Simulation summary

Within r2SCAN+rVV10, Y3ScO12H12 (Pm) is found to have a formation energy from the elements of -2.1 eV per atom. Ti5GeSb2 (I4/mcm) was studied in r2SCAN meta-GGA, where its formation energy from the elements equals -0.7 eV per atom. BiInCs2 (Ibca) was studied in r2SCAN meta-GGA, where its formation energy from the elements equals -0.4 eV per atom. Within r2SCAN meta-GGA, Zr3YC2O2 (R-3m) is found to have a formation energy from the elements of -2.0 eV per atom. V2BaSb2 (P-1) was studied in r2SCAN meta-GGA, where its formation energy from the elements equals -0.6 eV per atom. Within r2SCAN meta-GGA, Al2SiSe (I-42d) is found to have a formation energy from the elements of -0.4 eV per atom. CoGe2Se6 (C2/m) was studied in r2SCAN+rVV10, where its formation energy from the elements equals -0.2 eV per atom. Co3CuBeSi3 (R3) was studied in r2SCAN meta-GGA, where its formation energy from the elements equals -0.3 eV per atom.